H6 Rh1 Th1 (R-3m, no. 166) by DFT-r2SCAN → spectral width of the hyperbolic regime 0.00 eV, ⟨ε2^inter⟩ (800–2500 nm) 8.6
Cl8 Sr3 Tl2 (C2/m, no. 12) by r2SCAN+rVV10 → effective mass of electrons 0.63 m₀
C19H15NO2 (P-1) by r2SCAN+rVV10 → energy separation between the two highest valence bands 0.01 eV
C2 Ge1 Nb3 (P6_3/mmc, no. 194) by DFT-r2SCAN → calculated bandgap energy 0.00 eV
Bi3 Pd2 Sr1 (C2/m, no. 12) by r2SCAN+rVV10 → spectral reflectance R(λ) at 450 nm 52 %, spectral reflectance R(λ) at 550 nm 60 %, spectral reflectance R(λ) at 633 nm 61 %, spectral reflectance R(λ) at 650 nm 62 %
nickel(II) sulfate (Pmn2_1, no. 31) by DFT-HSE06 → calculated smallest valence-to-conduction band separation at the same k-point 5.38 eV
Ag1 Pd4 Sc5 (P4/mmm, no. 123) by DFT-r2SCAN → ε′(633 nm) -4.6, imaginary permittivity ε″ at 633 nm 5.4
Nb2 Ru1 V3 (R-3m, no. 166) by DFT-r2SCAN → modulus of rigidity 80.4 GPa, modulus of elasticity 215 GPa, Poisson's ratio 0.34, mass density 8.02 g/cm³, modulus of hydrostatic compression 220 GPa, universal anisotropy 0.07
Au4 Ca3 Sn2 (C2/m, no. 12) by DFT-r2SCAN → Vzz(Sn) 19.8 ×10²¹ V/m², (Vxx − Vyy)/Vzz at the Sn site 0.24
BaGa3Al (I4mm) by DFT-r2SCAN (remark: metallic, and in good metals electrons carry most of the heat) → electronic thermal conductivity LσT at room temperature (Wiedemann–Franz) 32 W/(m K), bulk-to-shear modulus ratio 1.55, longitudinal wave velocity 4.28 km/s, transverse speed of sound 2.52 km/s, average elastic wave velocity vm 2.79 km/s, Debye temperature θD 294 K, minimum lattice contribution to the thermal conductivity 0.65 W/(m K)
In5 Ti1 Zr6 (P2/m, no. 10) by DFT-r2SCAN → C46 22.0 GPa
Rb3Ce3PuS8 (R-3m) by r2SCAN+rVV10 → cerium site moment 0.81 Bohr magnetons, plutonium site moment 4.48 Bohr magnetons
As1 Ge1 Ru2 (Pmc2_1, no. 26) by DFT-r2SCAN → bulk modulus B0 201 GPa
Mg5 Pt6 Rh1 (Immm, no. 71) by DFT-r2SCAN → plasma energy 3.71 eV, RMS Fermi velocity 4.77 ×10⁵ m/s, product of electrical resistivity ρ and carrier mean free path λ 18.4 ×10⁻¹⁶ Ω m², smallest intraband plasma frequency 2.75 eV, plasma frequency along the direction where it is highest 4.61 eV, ρλ along the most favorable axis 12.0 ×10⁻¹⁶ Ω m²
Au2 Cu3 Ge1 (Cmmm, no. 65) by DFT-r2SCAN → 3d orbital population per Cu atom (occupied states) 9.8, centroid of the occupied Cu 3d PDOS (EF = 0) -2.90 eV, 5d orbital population per Au atom (occupied states) 9.7, centroid of the occupied Au 5d PDOS (EF = 0) -4.96 eV, 4s orbital population per Ge atom (occupied states) 1.7, centroid of the occupied Ge 4s PDOS (EF = 0) -8.60 eV
Ba3 Co1 O9 Sn2 (P-3m1, no. 164) by r2SCAN+U → shortest Co–O distance 1.99 Å, shortest Sn–O distance 2.05 Å, shortest Ba–O distance 2.85 Å
In1 Pd4 Sb3 Sr2 (P-4m2, no. 115) by DFT-r2SCAN → reflectance dip wavelength 440 nm, dip reflectivity R_dip 22 %
Au7Ga3 (P63mc) by DFT-r2SCAN → mean Au Bader volume 20.3 Å³, mean Ga Bader volume 12.4 Å³
Mn3 Pd3 Pt2 (Cmmm, no. 65) by DFT-r2SCAN → mean Mn Bader volume 10.6 Å³, mean Pd Bader volume 16.0 Å³, mean Pt Bader volume 19.3 Å³
HfTiCu2Ge4 (P4mm) by DFT-r2SCAN → shortest Cu–Ge distance 2.46 Å, minimum Ge–Ge interatomic distance 2.63 Å, shortest Ti–Ge distance 2.72 Å, shortest Hf–Ge distance 2.76 Å
strontium pyroborate (Immm, no. 71) by DFT-HSE06 → calculated bandgap energy 4.76 eV
Ca1 Ga1 La1 Pt1 (Amm2, no. 38) by DFT-r2SCAN → shortest Pt–Ga distance 2.66 Å, shortest La–Pt distance 3.08 Å, shortest Ca–Ga distance 3.09 Å
potassium triiodomercurate (Pna2_1, no. 33) by DFT-HSE06 → calculated smallest valence-to-conduction band separation at the same k-point 2.88 eV, calculated band gap with SOC 2.60 eV, calculated minimum direct band gap with spin-orbit coupling 2.60 eV
C14H18O8 (P2_1, no. 4) by r2SCAN+rVV10 → E_form -0.45 eV per atom
B2 Co3 U1 (P6/mmm, no. 191) by DFT-r2SCAN → ⟨ε2^inter⟩ (800–2500 nm) 40
Ba3 Hf2 O9 Y1 (P-3m1, no. 164) by DFT-r2SCAN → barium 5d density of states at the Fermi energy per eV per barium atom 0.034, yttrium 4d density of states at the Fermi energy per eV per yttrium atom 0.013, hafnium 5d density of states at the Fermi energy per eV per hafnium atom 0.006, oxygen 2p density of states at the Fermi energy per eV per oxygen atom 0.63
Cl6 F1 Mn1 Na4 (I-4m2, no. 119) by r2SCAN+U+rVV10 → mean atomic volume 24.3 Å3/atom
CaPd6Sn4 (P-6m2) by DFT-r2SCAN → spectral width of the hyperbolic regime 0.00 eV, ⟨ε2^inter⟩ (800–2500 nm) 45
Mg1 O6 Pd1 Sr3 (R-3c, no. 167) by DFT-r2SCAN → slope of Eg versus pressure 16.0 meV/GPa, calculated derivative of the band gap with respect to ln V -1.89 eV, calculated volume deformation potential of the minimum direct band gap -1.61 eV, modulus of hydrostatic compression 118 GPa
La2MgGa3Al4 (P-4m2) by DFT-r2SCAN → absolute value of eQV_zz/h at the magnesium nucleus 8.21 MHz, highest ν_NQR(Mg) 2.46 MHz
Ge1 Mn1 Zr1 (Pnma, no. 62) by DFT-r2SCAN → Vzz(Zr) 2.02 ×10²¹ V/m², (Vxx − Vyy)/Vzz at the Zr site 0.68, absolute value of eQV_zz/h at the zirconium nucleus 8.61 MHz, highest ν_NQR(Zr) 2.40 MHz, Vzz(Mn) 1.42 ×10²¹ V/m², (Vxx − Vyy)/Vzz at the Mn site 0.65
Au2 Cs2 Ge1 S4 (Fddd, no. 70) by r2SCAN+rVV10 → calculated smallest valence-to-conduction band separation at the same k-point 2.49 eV, calculated band gap with SOC 2.29 eV